DFT results

Within AMSET (on HSE06's bands), silicon monoselenide (SiSe) (Pnma, No. 62) (wavelength: 940, thickness: 600, diameter: 5, bias: 1.2, gap: HSE06, bands: hse06) is found to have a photodiode electron mobility μ_n of 61.8 cm²/(V s) and a mobility μ_p of holes in the photodiode material of 26.6 cm²/(V s).

spinel ZnSc2S4 (wavelength: 470, thickness: 400, diameter: 20, bias: 0.8, gap: G0W0, bands: semilocal) was studied in AMSET (on r²SCAN's bands), where its photodiode electron mobility μ_n equals 130.1 cm²/(V s) and its mobility μ_p of holes in the photodiode material equals 31.6 cm²/(V s).

Within AMSET (on r²SCAN's bands), NaCl-type barium polonide (wavelength: 500, thickness: 2000, diameter: 50, bias: 3, gap: HSE06, bands: semilocal) is found to have a photodiode electron mobility μ_n of 33.6 cm²/(V s) and a mobility μ_p of holes in the photodiode material of 32.9 cm²/(V s).

Within AMSET (on r²SCAN's bands), Ca5NbN5 (Pbcm) is found to have a photodiode electron mobility μ_n of 80.4 cm²/(V s) and a mobility μ_p of holes in the photodiode material of 2.4 cm²/(V s).

Within AMSET (on r²SCAN's bands), spinel CdAl2O4 (Fd-3m) is found to have a photodiode electron mobility μ_n of 243.6 cm²/(V s) and a mobility μ_p of holes in the photodiode material of 26.5 cm²/(V s).

TlScMo2O8 (P-3m1) was studied in AMSET (on r²SCAN's bands), where its photodiode electron mobility μ_n equals 2.9 cm²/(V s) and its mobility μ_p of holes in the photodiode material equals 2.4 cm²/(V s).

calcium tin oxide (CaSnO3) (Pnma, No. 62) was studied in AMSET (on r²SCAN's bands), where its photodiode electron mobility μ_n equals 70.0 cm²/(V s) and its mobility μ_p of holes in the photodiode material equals 3.3 cm²/(V s).

PbBi2Se4 (R-3m, No. 166) (wavelength: 1000, thickness: 2500, diameter: 13, bias: 5, gap: HSE06, bands: semilocal) was studied in AMSET (on r²SCAN's bands), where its photodiode electron mobility μ_n equals 491.9 cm²/(V s) and its mobility μ_p of holes in the photodiode material equals 134.1 cm²/(V s).

Within AMSET (on r²SCAN's bands), RbSb2Se4 (P-1) is found to have a photodiode electron mobility μ_n of 18.4 cm²/(V s) and a mobility μ_p of holes in the photodiode material of 11.0 cm²/(V s).

TlAgSe (Pnma) was studied in AMSET (on r²SCAN's bands), where its photodiode electron mobility μ_n equals 88.9 cm²/(V s) and its mobility μ_p of holes in the photodiode material equals 27.4 cm²/(V s).

Within AMSET (on r²SCAN's bands), Al2SnCl8 (C2/c) is found to have a photodiode electron mobility μ_n of 0.3 cm²/(V s) and a mobility μ_p of holes in the photodiode material of 0.3 cm²/(V s).

Within AMSET (on r²SCAN's bands), Na2UO4 (Pbam) is found to have a photodiode electron mobility μ_n of 0.8 cm²/(V s) and a mobility μ_p of holes in the photodiode material of 1.7 cm²/(V s).

Within AMSET (on r²SCAN's bands), Ba2Mg(BO3)2 (R-3m, No. 166) is found to have a photodiode electron mobility μ_n of 15.8 cm²/(V s) and a mobility μ_p of holes in the photodiode material of 4.7 cm²/(V s).

pyrite-type stannic oxide was studied in AMSET (on r²SCAN's bands), where its photodiode electron mobility μ_n equals 204.3 cm²/(V s) and its mobility μ_p of holes in the photodiode material equals 4.1 cm²/(V s).

Within AMSET (on r²SCAN's bands), ZrP2Se6 (R3, No. 146) is found to have a photodiode electron mobility μ_n of 10.1 cm²/(V s) and a mobility μ_p of holes in the photodiode material of 11.8 cm²/(V s).

Ag2ZnSiO4 (Pc, No. 7) was studied in AMSET (on r²SCAN's bands), where its photodiode electron mobility μ_n equals 50.6 cm²/(V s) and its mobility μ_p of holes in the photodiode material equals 1.1 cm²/(V s).

Sc4C3 (I-43d, No. 220) was studied in AMSET (on HSE06's bands), where its photodiode electron mobility μ_n equals 244.0 cm²/(V s) and its mobility μ_p of holes in the photodiode material equals 736.9 cm²/(V s).

Within AMSET (on HSE06's bands), AgZn2InTe4 (I-42m, No. 121) is found to have a photodiode electron mobility μ_n of 817.5 cm²/(V s) and a mobility μ_p of holes in the photodiode material of 96.4 cm²/(V s).

PbS2 (R-3m) (wavelength: 355, thickness: 2000, diameter: 80, bias: 5, gap: HSE06, bands: semilocal, permittivity: 17) was studied in AMSET (on r²SCAN's bands) (remark: with an input set by hand), where its photodiode electron mobility μ_n equals 125.6 cm²/(V s) and its mobility μ_p of holes in the photodiode material equals 16.8 cm²/(V s).

CaSnN2 (Pna21, No. 33) was studied in AMSET (on r²SCAN's bands), where its photodiode electron mobility μ_n equals 204.2 cm²/(V s) and its mobility μ_p of holes in the photodiode material equals 9.6 cm²/(V s).

Within AMSET (on r²SCAN's bands), Na2Sn(BO3)2 (R-3, No. 148) is found to have a photodiode electron mobility μ_n of 33.6 cm²/(V s) and a mobility μ_p of holes in the photodiode material of 1.1 cm²/(V s).

Within AMSET (on HSE06's bands), Cd5SeS4 (R3m) is found to have a photodiode electron mobility μ_n of 282.4 cm²/(V s) and a mobility μ_p of holes in the photodiode material of 32.4 cm²/(V s).

NaErP2S6 (P-1) was studied in AMSET (on r²SCAN's bands), where its photodiode electron mobility μ_n equals 7.2 cm²/(V s) and its mobility μ_p of holes in the photodiode material equals 2.3 cm²/(V s).

La3BiS6 (R-3, No. 148) was studied in AMSET (on r²SCAN's bands), where its photodiode electron mobility μ_n equals 8.0 cm²/(V s) and its mobility μ_p of holes in the photodiode material equals 6.5 cm²/(V s).

Ba2Ag2Se3 (C2/m, No. 12) (wavelength: 850, thickness: 1500, diameter: 30, bias: 3, gap: HSE06, bands: hse06) was studied in AMSET (on HSE06's bands), where its photodiode electron mobility μ_n equals 66.3 cm²/(V s) and its mobility μ_p of holes in the photodiode material equals 14.0 cm²/(V s).

Within AMSET (on HSE06's bands), Ag3SbS4 (Pmn21, No. 31) is found to have a photodiode electron mobility μ_n of 294.9 cm²/(V s) and a mobility μ_p of holes in the photodiode material of 27.2 cm²/(V s).

Cu2MgO4 (I41/amd, No. 141) was studied in AMSET (on r²SCAN+U's bands), where its photodiode electron mobility μ_n equals 20.0 cm²/(V s) and its mobility μ_p of holes in the photodiode material equals 4.6 cm²/(V s).

Within AMSET (on r²SCAN's bands), AlGeO3 (P-31m, No. 162) is found to have a photodiode electron mobility μ_n of 136.0 cm²/(V s) and a mobility μ_p of holes in the photodiode material of 66.4 cm²/(V s).

Within AMSET (on r²SCAN's bands), BiSbS3 (Pnma, No. 62) (wavelength: 520, thickness: 2000, diameter: 20, bias: 3, gap: HSE06, bands: semilocal) is found to have a photodiode electron mobility μ_n of 47.5 cm²/(V s) and a mobility μ_p of holes in the photodiode material of 6.6 cm²/(V s).

Na3Zn2SbO6 (C2/m) was studied in AMSET (on r²SCAN's bands), where its photodiode electron mobility μ_n equals 101.6 cm²/(V s) and its mobility μ_p of holes in the photodiode material equals 3.6 cm²/(V s).

Sr2P2S6 (P21/c, No. 14) was studied in AMSET (on r²SCAN's bands), where its photodiode electron mobility μ_n equals 5.4 cm²/(V s) and its mobility μ_p of holes in the photodiode material equals 2.5 cm²/(V s).

Sr2Ga2S5 (Pbca, No. 61) (wavelength: 213, thickness: 2000, diameter: 80, bias: 5, gap: HSE06, bands: semilocal) was studied in AMSET (on r²SCAN's bands), where its photodiode electron mobility μ_n equals 7.6 cm²/(V s) and its mobility μ_p of holes in the photodiode material equals 7.5 cm²/(V s).